Simulation summary

[r²SCAN] IrNi₂B [Cmcm, orthorhombic]: ε′(633 nm) = -9.9, ε2 at 633 nm = 25
[r²SCAN] Ir₂Y₃Ge₄ [C2/m, monoclinic]: ε′(633 nm) = 4.4, ε2 at 633 nm = 16
[r²SCAN] Rh₄Ni [Immm, orthorhombic]: ε′(633 nm) = -35, ε2 at 633 nm = 32
[r²SCAN] Ba2Zn3 [Cmce]: ε′(633 nm) = -3.8, ε2 at 633 nm = 15
[r²SCAN] Al₃RuGd₂ [P6₃/mmc, hexagonal]: ε′(633 nm) = 3.1, ε2 at 633 nm = 24
[r²SCAN] SnNi₂Y [Pmma, orthorhombic]: ε′(633 nm) = -3.7, ε2 at 633 nm = 18
[r²SCAN] europium(II,III) sulfide [I4̄3d, cubic]: ε′(633 nm) = 3.6, ε2 at 633 nm = 1.0
[r²SCAN] AuCu3-type Tl₃U: ε′(633 nm) = -16, ε2 at 633 nm = 20
[r2SCAN+rVV10] BiIn₂ [P6₃/mmc, hexagonal]: ε′(633 nm) = -22, ε2 at 633 nm = 33
[r²SCAN] SnPd₂Mg₃ [Cmmm, orthorhombic]: ε′(633 nm) = -3.9, ε2 at 633 nm = 23
[r²SCAN] Re₃Pr₂B₆ [C2/c, monoclinic]: ε′(633 nm) = 8.7, ε2 at 633 nm = 21
[r2SCAN+rVV10] Mg₂GeBi [R3m, rhombohedral]: ε′(633 nm) = 11, ε2 at 633 nm = 13
[r²SCAN] Pt₆PdMg₅ [Immm, orthorhombic]: ε′(633 nm) = -6.8, ε2 at 633 nm = 18
[r2SCAN+rVV10] PbCd₂As₂ [P3̄m1, trigonal]: ε′(633 nm) = 13, ε2 at 633 nm = 24
[r2SCAN+rVV10] Ca2ScHfBi4 [P2/m]: ε′(633 nm) = 1.8, ε2 at 633 nm = 10
[r²SCAN] AuPd₅Y₆ [Immm, orthorhombic]: ε′(633 nm) = -6.1, ε2 at 633 nm = 9.2